DFT results

orthorhombic aluminium tantalate (Cmmm, No. 65), external pressure of 9 GPa
functional: DFT-r2SCAN
minimum optical phonon frequency ω_min at the Γ point (imaginary modes negative): 122.4 1/cm

hexagonal titanium (P6/mmm, No. 191), -1.6% (11-20) biaxial strain
functional: MACE-MPA-0 (machine-learned potential)
minimum optical phonon frequency ω_min at the Γ point (imaginary modes negative): 90.59 1/cm

cubic Ca3NBi (Pm-3m, No. 221), cell parameters taken from Sr3NBi
functional: PET-OMAD-S (machine-learned potential)
minimum optical phonon frequency ω_min at the Γ point (imaginary modes negative): 59.53 1/cm

tetragonal MgZnO2 (P-4m2, No. 115), +1.2% (100) biaxial strain
functional: DFT-PBE
minimum optical phonon frequency ω_min at the Γ point (imaginary modes negative): 178.0 1/cm

orthorhombic Ge2SSe (Pmn21, No. 31)
functional: rev-vdW-DF2
minimum optical phonon frequency ω_min at the Γ point (imaginary modes negative): 35.25 1/cm

alpha-rhombohedral elemental boron, uniaxially strained by +3% along [1-100]
functional: DFT-PBEsol
minimum optical phonon frequency ω_min at the Γ point (imaginary modes negative): 486.3 1/cm
mean clamped-ion dielectric constant: 9.525
isotropically averaged refractive index n(λ → ∞): 3.086
lab value: unstrained B (beta-rhombohedral, R-3m): electronic permittivity = 8.4 (polycrystal, short-wavelength side of the 21 um absorption band); unstrained B (phase not stated): refractive index = 3.38 (polycrystal, at 650 nm, about 1000 ppm impurities, mainly carbon)

Na2InSn (F-43m)
functional: SevenNet-l3i5 (machine-learned potential)
minimum optical phonon frequency ω_min at the Γ point (imaginary modes negative): 44.98 1/cm

CdHg3S3Te (P3m1)
functional: DFT-PBEsol
minimum optical phonon frequency ω_min at the Γ point (imaginary modes negative): 15.09 1/cm

Hf2Zn (I4/mmm)
functional: MACE-MPA-0 (machine-learned potential)
minimum optical phonon frequency ω_min at the Γ point (imaginary modes negative): 104.3 1/cm

tetragonal Ge2ZrTiO6 (I4mm, No. 107)
functional: MACE-MPA-0 (machine-learned potential)
minimum optical phonon frequency ω_min at the Γ point (imaginary modes negative): -161.5 1/cm

tetragonal platinum monosulfide, -1.5% (100) biaxial strain
functional: MACE-MPA-0 (machine-learned potential)
minimum optical phonon frequency ω_min at the Γ point (imaginary modes negative): 90.59 1/cm

trigonal MoSnSi (P3212, No. 153), -3% biaxial strain in (0001), no Poisson relaxation
functional: DFT-PBEsol
minimum optical phonon frequency ω_min at the Γ point (imaginary modes negative): 117.4 1/cm